Crystal; Symmetry; System; Functional; Remark; Result; lab value
rhombohedral ZnGeN2 (zinc germanium nitride); R3m; -; HSEsol; -; calculated band-gap energy 0.24 eV; ZnGeN2 (Pna21): band gap = 3.4 eV (vapor-liquid-solid grown, photoluminescence)
Mn2FeO6; -; 2D slab; r²SCAN; not the ground state; calculated band-gap energy 0.00 eV; -
ZrSi; Fm-3m; -; SevenNet-l3i5 (machine-learned potential); -; formation energy -0.70 eV/atom; ZrSi (phase not stated): formation enthalpy = -35.4 kcal/mol (298 K)
monoclinic Hf2CN; C2; -; LDA; -; density of states N(E) averaged over approximately E_F ± 0.4 eV 0.236 states/eV per atom; -
orthorhombic Y3Sc3FeSb2; Amm2; +2% strain along the [010] axis, no transverse cell relaxation; PBEsol; -; "density of states N(E) averaged over approximately E_F ± 0.2 eV 1.058 states/eV per atom; strain energy 2.990 meV per atom; uniaxial stress σ (positive in tension) 2.057 GPa"; -
trigonal YbMn2Sb2; P-3m1; (0001)-plane biaxial strain: -1%; WC; doubtful: the average over energy may be far from the value at the Fermi level itself, and can even change the other way; density of states N(E) averaged over approximately E_F ± 0.2 eV 0.945 states/eV per atom; -
orthorhombic HfNbTi2Si4; Pmmm; 2.5 GPa; r²SCAN; -; cell volume per atom 15.3 Å³ per atom; -
rhombohedral TaS2 (tantalum disulfide); R-3m; ε_biax = -1.5% in the (0001) plane, all other strains zero; vdW-DF-C09; -; "density of states N(E) averaged over approximately E_F ± 0.2 eV 0.447 states/eV per atom; strain energy 5.625 meV per atom; mean in-plane stress σ_∥ (positive = tensile) -3.462 GPa"; -